Computed values

free-standing (001) slab of polar orthorhombic (Pca21) Hf0.5Zr0.5O2 with 6 cation layers, P ∥ c, alternating Hf/Zr planes, 1×2 cell, 2 OH⁻ (+ face) and 2 H⁺ (− face) adsorbed per 53 Å²
functional: PBEsol on r2SCAN+rVV10 geometries
remark: not checked against measurements; sensitive to the arrangement of H
vacuum level (VL) offset of the +P face with respect to the −P face: 0.92 eV

free-standing (111) slab of polar orthorhombic (Pca21) HfO2 with 5 cation layers, polar c axis, coverage of 1 HCl per 45 Å² on each face
functional: r2SCAN+rVV10
remark: not checked against measurements; sensitive to the arrangement of H
vacuum level (VL) offset of the +P face with respect to the −P face: -2.36 eV
Δ(E_vac − E_VBM) relative to the bare film (bulk VBM, mean of the two faces): 0.65 eV

free-standing (001) slab of polar orthorhombic (Pca21) ZrO2 with 4 cation layers, polar axis [001], adsorbed species: OH⁻ (positive face) and H⁺ (negative face), 1 each per 27 Å²
functional: PBEsol on r2SCAN+rVV10 geometries
remark: not checked against measurements; sensitive to the arrangement of H
vacuum level (VL) offset of the +P face with respect to the −P face: -0.03 eV